Computed values

w-AlN, Zr–Ti defect pair (Zr_Al–Ti_Al), charge -1, spin 1/2, about Cs symmetry, nucleus: Zr with 5 N at 2.09 to 2.59 Å, part of the defect and with the most spin by hybrid DFT (HSE06) (remark: hardly checked against measurements for such a metal; the ground state is unsure; much of the isotropic part may be the PAW potential's error; the isotropic part is numerically unsure by about 3 MHz; the orbital term is left out, and may be large; the isotropic part lacks core polarization) → smallest-magnitude principal value of the ⁹¹Zr hyperfine tensor 26.3 MHz, ⁹¹Zr principal hyperfine coupling constant of intermediate magnitude 31.1 MHz, largest-magnitude principal value of the ⁹¹Zr hyperfine tensor 45.9 MHz
SiO2 on the polar faces of 4H-SiC, Si atom (bonded to 3 C at 1.90 to 1.91 Å and 1 Si at 2.59 Å; 2.8 Å from the defect's centre; 0.5 Å into the 4H-SiC from the interface at the Si face (0001) of 4H-SiC) at an O vacancy with added 2 H (charge +2; 1.2 Å into the amorphous SiO2 from the interface at the Si face (0001) of 4H-SiC) in a stack by hybrid DFT (HSE06) (remark: one small model of the interface; the passivant doesn't stay bonded at the defect) → q_IAO(Si) in the ground state 0.78 e
Ni2Al3 (P-3m1), N at a vacancy of Ni near Ni on Al's site, replacing one 1a Al atom by DFT-PBEsol (remark: not checked against measurements) → formation energy relative to that of off-center N on Al's site, at the 1a Al site -0.83 eV
single Cs atom on free-standing graphene with a divacancy co-doped by N and O alternating over its 4 rim sites by HSE06+rVV10 on r²SCAN+rVV10 geometries (remark: the same calculation in r2SCAN+rVV10 missed its lab check) → E_bind at the most favourable binding site, free-atom reference, positive when bound 2.68 eV, saddle-point energy for permeation relative to the free atom 3.90 eV, relative energy of the deepest site (zero: adatom on pristine sheet) -1.03 eV, relative energy of the pass-through transition state (zero: adatom on pristine sheet) 5.55 eV